a-InGaZnO4 model prepared by cooling at 3 K/ps, O atom (bonded to 1 In, 1 Ga and 2 Zn; 2.81 Å from the defect) at an O vacancy (charge +2; the missing O was bonded to 1 In and 2 Ga; nearest metals Ga at 2.4 Å, Zn at 2.7 Å, Ga at 2.7 Å, In at 2.8 Å and Zn at 2.8 Å) by r2SCAN (remark: not checked against measurements; a learned potential made the glass; without the cell's charged background, about 0.2 eV higher per unit of positive charge; with the core hole its sign may differ) => initial-state O 1s core-level binding energy shift relative to the O average in the defect-free film 0.62 eV, initial-state contribution to the O 1s binding energy shift, referenced to the same atom with no defect present 0.17 eV